Formula	Symmetry	System	Functional	C44 [GPa]	Poisson's ratio (Voigt–Reuss–Hill average)	Polycrystalline longitudinal elastic wave velocity v_l [km s⁻¹]	Isotropic aggregate V_S [km s⁻¹]	Elastic Debye temperature θ_D [K]
Zn6Se5Te	P3m1, no. 156	-	SevenNet-0 (machine-learned potential)	17.22	0.337	3.955	1.961	225.2
MgHg5Se3Te3	P3m1, no. 156	constrained to the MgCd5Se3Te3 lattice	PET-OMat-S (machine-learned potential)	10.37	0.361	2.857	1.333	139.9